Simulation summary

Calculations on a (31-1) slab of Ba2Ag2HfSe5 [C2/m, No. 12] with r2SCAN+rVV10 yield a surface energy of 0.52 J/m^2.
Calculations on the (112) surface of SrCaSn [Pnma] with r2SCAN+rVV10 yield a surface energy of 0.82 J/m^2.